First-principles data

formula	functional	result
SrZnF4(101) on ScNbO4(010)	r²SCAN+rVV10 with HSE06 band edges	valence band offset of SrZnF4 with respect to ScNbO4 -1.25 eV; conduction band offset of SrZnF4 with respect to ScNbO4 1.27 eV
MgF2(100) on BaGeF6(11-20)	r²SCAN+rVV10 with HSE06 band edges	valence band offset of MgF2 with respect to BaGeF6 0.25 eV; conduction band offset of MgF2 with respect to BaGeF6 1.33 eV
AgInS2(110) on Ca3SnO(110)	r²SCAN+rVV10 with HSE06 band edges	valence band offset of AgInS2 with respect to Ca3SnO -1.83 eV; conduction band offset of AgInS2 with respect to Ca3SnO -0.62 eV
ferroelectric orthorhombic HfO2(210) on Ca2GeO4(010)	r²SCAN+rVV10 with HSE06 band edges	valence band offset of HfO2 with respect to Ca2GeO4 -0.19 eV; conduction band offset of HfO2 with respect to Ca2GeO4 0.39 eV
SnO(001) on PbS(100)	r²SCAN+rVV10 with HSE06 band edges	valence band offset of SnO with respect to PbS -0.05 eV
YScO3(100) on Rb2S3(100)	r²SCAN+rVV10 with HSE06 band edges	valence band offset of YScO3 with respect to Rb2S3 -1.75 eV; conduction band offset of YScO3 with respect to Rb2S3 2.16 eV
Mg3NF3(100) on MoO3(100)	r²SCAN+rVV10 with HSE06 band edges	valence band offset of Mg3NF3 with respect to MoO3 1.96 eV; conduction band offset of Mg3NF3 with respect to MoO3 4.24 eV
MoSe2(0001) on BaPdS2(010)	r²SCAN+rVV10 with HSE06 band edges	valence band offset of MoSe2 with respect to BaPdS2 -0.38 eV; conduction band offset of MoSe2 with respect to BaPdS2 -0.19 eV
I41/a SrWO4(101) on P63/mmc CaIn2P2(0001)	r²SCAN+rVV10 with HSE06 band edges	valence band offset of SrWO4 with respect to CaIn2P2 -3.97 eV; conduction band offset of SrWO4 with respect to CaIn2P2 0.84 eV
InTaO4(11-1) on SrSiO3(10-1)	r²SCAN+rVV10 with HSE06 band edges	valence band offset of InTaO4 with respect to SrSiO3 0.41 eV; conduction band offset of InTaO4 with respect to SrSiO3 -0.69 eV
t-HfO2(101) on Al2TiO5(010)	r²SCAN+rVV10 with HSE06 band edges	valence band offset of HfO2 with respect to Al2TiO5 0.07 eV; conduction band offset of HfO2 with respect to Al2TiO5 1.65 eV
Ima2 Ba2In2O5(100) on Fm-3m LiBr(100)	r²SCAN+rVV10 with HSE06 band edges	valence band offset of Ba2In2O5 with respect to LiBr 1.74 eV; conduction band offset of Ba2In2O5 with respect to LiBr -2.22 eV